{"compound": "ScRh5Al4", "space_group": "P4/mmm", "method": "r²SCAN", "B0 [GPa]": 198}
{"compound": "Sc3SiN", "space_group": "P4/mbm", "method": "r²SCAN", "B0 [GPa]": 123}
{"compound": "PbPtTeO6", "space_group": "P-31c", "method": "r²SCAN", "B0 [GPa]": 111}
{"compound": "K2Mn3V2O8(OH)2", "space_group": "C2/m", "method": "r2SCAN+U", "B0 [GPa]": 66}
{"compound": "PdSi3P4", "space_group": "I-42m", "method": "r²SCAN", "B0 [GPa]": 110}
{"compound": "Ta3Mn2Fe", "space_group": "P4/mmm", "method": "r²SCAN", "B0 [GPa]": 241}
{"compound": "HfCoZn2", "space_group": "Pmmn", "method": "r²SCAN", "B0 [GPa]": 128}
{"compound": "TiMn5Co6", "space_group": "Immm", "method": "r²SCAN", "B0 [GPa]": 194}
{"compound": "Mg3MnCo2", "space_group": "Fd-3m", "method": "r²SCAN", "B0 [GPa]": 58}
{"compound": "AgSeO4", "space_group": "C2/c", "method": "r²SCAN", "B0 [GPa]": 20}
{"compound": "Sr2PtSn6", "space_group": "P-3m1", "method": "r²SCAN", "B0 [GPa]": 52}
{"compound": "AgZnPdF6", "space_group": "C2/c", "method": "r²SCAN", "B0 [GPa]": 52}